Simulation summary

fluorinated m-HfO2(-111) slab with 18.3 F atoms per nm² of surface, F atom (bonded to Mo, and to Hf of the surface) of intact adsorbed MoF6, adsorbed at an areal density of 0.76/nm² by HSE06 ΔSCF on r²SCAN+rVV10 geometries (remark: its lab check passed, but had no case like this; the surface is metastable, as it has a lower form; a bond of the surface opens) => F 1s core ionization energy (relative to the vacuum level of the surface with no adsorbate, calibrated using one experimental peak) 693.24 eV
AlH(CH3)2* → Al(CH3)2* + H* on F-precovered Al/Ir-terminated IrAl(110) (9.8 F/nm²), in-plane cell area 1.02 nm² by rev-vdW-DF2 (remark: the layer has a lower arrangement that the search missed; the saddle has no imaginary mode on a rigid slab; the surface itself rearranges; the layer rearranges into a higher form than its reference, and a lower one may exist; the search may have missed a lower arrangement of the layer; may include a further rebuilding of the surface) => Al–H distance in the transition state, breaking bond 2.85 Å, net QTAIM charge on the adsorbate in the transition state 1.20 e, ZPVE correction to the forward barrier height -0.07 eV
NiCl adsorbed on the C2H5-precovered (5.3 nm⁻²), Al/Ni-terminated NiAl(110) surface, in-plane cell area 0.94 nm² by optB88-vdW//rev-vdW-DF2 (remark: the same calculation in rev-vdW-DF2 missed its lab check on clean surfaces; an adsorbed state may be short-lived; the layer has a lower arrangement that the search missed) => ΔE_f (vs. Ni(s), HCl(g), H2(g)) -0.95 eV, change in adsorption energy relative to the clean surface (positive = weaker binding) -0.36 eV
ordered Hf0.5Zr0.5O2 [Pc, #7], W-for-Hf substitution (W_Hf), polar orthorhombic phase, Hf and Zr in alternate (001) planes, charge 0, spin 1, about C1 symmetry, nucleus: Zr with 7 O at 2.04 to 2.26 Å, 3.44 Å from the atom with the most spin by PBEsol on HSE06 geometries (remark: not checked against measurements) => quadrupolar coupling constant of ⁹¹Zr 20.2 MHz